DFT results

orthorhombic Ag3Ca7N2 [Cmmm] was studied in r2SCAN, where its states at the Fermi level equals 0.57 per eV per atom. TiNb2Te4 [C2/m] was studied in r2SCAN, where its field gradient Vzz (Ti) equals -2.87 ×10²¹ V/m², its field gradient's asymmetry (Ti) equals 0.32, its quadrupole coupling size (Ti) equals 17.1 MHz, its highest NQR line (Ti) equals 3.63 MHz, its field gradient Vzz (Nb) equals -2.85 ×10²¹ V/m² and its field gradient's asymmetry (Nb) equals 0.38.